Q: What does DFT-r2SCAN give for LiLaZn12 (Fm-3c) (spin-orbit: if heavy)?
A: The minimum over directions of the phonon-limited resistivity ρ at room temperature (r2SCAN, with SOC correction if any) is 21.77 μΩ-cm, the resistivity along the most resistive direction divided by that along the least resistive (r²SCAN, any spin-orbit correction included) is 1.00, the resistivity due to phonon scattering at 77 K, calculated with Ziman's formula is 3.82 μΩ-cm, the phonon-limited TCR at room temperature (r2SCAN, including any SOC correction) is 0.357 % per K, the τ_Drude (300 K, r2SCAN, SOC-corrected where applicable) is 23.4 fs and the unscreened free-carrier plasma energy (r2SCAN meta-GGA, any SOC correction included) is 3.10 eV.

Q: What does r2SCAN, from the Fermi surface give for Ge2AsSe (R-3m)?
A: The average unscreened plasma frequency is 7.34 eV.

Task: estimate the DFT-HSE06 result for InNbI3 (P-1).
Answer: calculated direct gap Eg^dir 0.76 eV

Q: What does DFT-r2SCAN give for Li2Zr7S9 (P-31m)?
A: The ΔEf is -1.69 eV/atom.